When NbNi4 (space group I4/m) is calculated with HSE06, the formation energy is -0.10 eV/atom. We ran r2SCAN+SOC on CuAg5 (space group P4/mmm, tetragonal) and found that its formation energy is 0.05 eV/atom. When HgCd3Se4 (space group I-42m, tetragonal) is calculated with r²SCAN, the formation energy is -0.63 eV/atom. We ran WC on K4InI5 (space group I4/m) (remark: doubtful: it includes the strain energy of another functional's geometry) and found that its formation energy is -1.39 eV/atom.